First-principles data

| Compound | Symmetry | Method | Result |
|---|---|---|---|
| Ni4O(OH)4F2 | #127 | r2SCAN+U | maximum local magnetic moment 1.71 μB; magnetization 0.00 T; energy of the lowest non-ferromagnetic order relative to the ferromagnetic state -34 meV per magnetic atom |
| La2IrO6 | #19 | r²SCAN | maximum local magnetic moment 1.10 μB; magnetization 0.00 T; energy of the lowest non-ferromagnetic order relative to the ferromagnetic state -23 meV per magnetic atom |
| Fe3Co3B2Sb | #132 | GGA-PBEsol | maximum local magnetic moment 2.13 μB; magnetization 1.01 T; modulus of the electron spin polarization P(E_F) 21 %; energy of the lowest non-ferromagnetic order relative to the ferromagnetic state 36 meV per magnetic atom |
| Ti2MnFe3Si2 | #160 | r²SCAN | maximum local magnetic moment 0.84 μB; magnetization 0.13 T; modulus of the electron spin polarization P(E_F) 97 %; energy of the lowest non-ferromagnetic order relative to the ferromagnetic state 5 meV per magnetic atom |
| ScCo2RuB2 | #65 | r²SCAN | maximum local magnetic moment 0.72 μB; magnetization 0.00 T; modulus of the electron spin polarization P(E_F) 0.00 %; energy of the lowest non-ferromagnetic order relative to the ferromagnetic state -8 meV per magnetic atom |
| Ti8Ta17W7 | #225 | r²SCAN | maximum local magnetic moment 0.83 μB; magnetization 0.14 T; modulus of the electron spin polarization P(E_F) 7 % |
| UReB4 | #47 | r²SCAN | maximum local magnetic moment 2.16 μB; magnetization 0.00 T; modulus of the electron spin polarization P(E_F) 0.00 %; energy of the lowest non-ferromagnetic order relative to the ferromagnetic state -48 meV per magnetic atom |
| Ag3GeO4 | #218 | r²SCAN | maximum local magnetic moment 0.16 μB; magnetization 0.11 T; modulus of the electron spin polarization P(E_F) 80 %; energy of the lowest non-ferromagnetic order relative to the ferromagnetic state 11 meV per magnetic atom |